{"formula": "WTa₆ intermetallic", "sg": "I4/mmm, No. 139", "case": "at the lattice parameters of WMo₆", "xc": "r²SCAN", "mean distance to the nearest neighbour [Å]": 2.725, "mean distance from the Ta site to its 8 nearest neighbours [Å]": 2.739}
{"formula": "Re₃Fe₇Ni₂Pd₂ intermetallic", "sg": "P4mm, No. 99", "xc": "GGA-PBEsol", "volume [Å³ per atom]": 12.2}
{"formula": "ZrTaMo₄ intermetallic", "sg": "Cmmm, No. 65", "case": "[010]–[001] shear strain: +2.4%", "xc": "CHGNet 0.3.0 (machine-learned potential)", "energy relative to the unstrained cell [meV/atom]": 0.357, "shear stress [GPa]": 0.294}
{"formula": "CoAu₂AgIn intermetallic", "sg": "P3m1, No. 156", "xc": "MACE-MPA-0 (machine-learned potential)", "elastic constant C44 [GPa]": 25.89, "Poisson's ratio (Hill average)": 0.400, "longitudinal speed of sound in a polycrystal [km/s]": 3.151, "transverse speed of sound in a polycrystal [km/s]": 1.288, "elastic Debye temperature [K]": 162.3}
{"formula": "8H-carborundum", "xc": "GFN1-xTB (tight binding)", "mean electron mass [electron masses]": 0.54, "observed": "SiC (alpha, wurtzite, P63mc): electron mass 0.6 m_e (300 K)"}
{"formula": "uranium nitride chloride", "sg": "P4/nmm, No. 129", "xc": "LDA+U", "largest spin moment on one atom [μB]": 1.994}
{"formula": "Mg₃ZnV₂O₈ (magnesium zinc vanadium oxide)", "sg": "R3̄m, No. 166", "case": "-1.2% [0001] uniaxial strain", "xc": "r²SCAN", "net moment [μB per atom]": 0.14}
{"formula": "CsRbBi₃ intermetallic", "sg": "Fmmm, No. 69", "case": "at the lattice parameters of CsKBi₃", "xc": "DFT-LDA", "density of states within about 0.2 eV of the Fermi level [states/eV per atom]": 0.298}